DFT results

Formula, Space group, Case, Functional, Remark, Result
Pb2GeSi9C12, P3m1, -, PW91, -, electron effective mass 0.66 electron masses
rhombohedral ZnSnN₂, R3m, "neutral H at an interstitial site, vs. pure elements, 28 atoms/cell", PET-OMat-S (machine-learned potential), -, formation energy -0.38 eV
orthorhombic Fe₆Co₅Ni, Pmmm, "neutral missing Co atom (site 2 of 3), vs. pure elements, 24 atoms/cell", PET-OMat-S (machine-learned potential), -, formation energy 1.47 eV
CdI2-type MgI₂, P3̄m1, "two-dimensional structure, 2-layer slab", HSE06@PBE, -, ionization energy 6.97 eV
(100)-oriented orthorhombic HfWO₄ surface, Cmmm, t_film = 6.8 Å, r²SCAN, doubtful: it includes the strain energy of another functional's geometry, surface energy 0.82 J/m²
trigonal ScGe₂SbTe₅, P3m1, "neutral missing Te atom (next to 3 Ge and 3 Sc), supercell size: 36 atoms", rev-vdW-DF2, -, mean outward shift of the defect site's first shell of neighbours -0.193 Å; largest shift of a host atom 0.555 Å
monoclinic ordered In₀.₇₅Al₀.₂₅As₀.₅Sb₀.₅, Cm, -, PBE, -, lattice constant a 7.701 Å; lattice constant b 4.456 Å; lattice constant c 14.75 Å; density 5.099 g/cm³; mean distance to the nearest neighbour 2.664 Å; mean distance from Al to its 4 nearest neighbours 2.654 Å
monoclinic ordered In₀.₇₅Ga₀.₂₅Te₀.₂₅Se₀.₇₅, Cm, "two-dimensional structure, 2-layer slab", HSE06@PBE, doubtful, electron affinity 4.43 eV